Computed values

Crystal & Method & Remark & Result \\
\hline
body-centered cubic W (110) with a LaH₂ (111) overlayer & r²SCAN+rVV10 & - & work of interfacial separation 2.52 J m⁻²; minimum distance across the interface d_min 1.87 Å; Φ(LaH₂) − Φ(W) -2.46 eV \\
Cc Cu2SiSe3(010) on Ibam Ba2ZnAs2(010) & r²SCAN+rVV10 & - & work of interfacial separation 0.687 J m⁻²; minimum distance across the interface d_min 2.41 Å; potential step due to the interface dipole 2.20 eV \\
ThOTe (001)/CuInSe₂ (101) junction & r²SCAN+rVV10 with HSE06 band edges & - & valence band discontinuity ΔEv (positive if higher in ThOTe) 0.316 eV; conduction band discontinuity ΔEc (positive if higher in ThOTe) 0.116 eV \\
RbCl (100)/Ge (100) junction & r²SCAN+rVV10 with HSE06 band edges & - & valence band discontinuity ΔEv (positive if higher in RbCl) -3.77 eV; conduction band discontinuity ΔEc (positive if higher in RbCl) 1.85 eV \\
SrCl₂ (111) with a hexagonal C (0001) overlayer & r²SCAN+rVV10 & this method failed a lab check: work of separation & work of interfacial separation 0.218 J m⁻² \\
Ru (0001) on a Sb₂O₃ (100) substrate & r²SCAN+rVV10 & this method failed a lab check: a work of adhesion's change between two substrates & work of separation (WoS) 0.970 J m⁻²; effective work of adhesion min(W_sep, 2γ_metal) 0.975 J m⁻²; wetting angle 134 ° \\
Pnma NiGe(101) on R3c Ag3AsS3(11-20) & r²SCAN+rVV10 & - & minimum distance across the interface d_min 2.21 Å; potential step due to the interface dipole -0.227 eV \\
tetragonal TlInTe₂ & DFT (r2SCAN) & - & crystal density 6.99 g/cm^3; decomposition energy (negative if stable) -72 meV/atom; cohesive energy (E_coh) 2.75 eV atom⁻¹ \\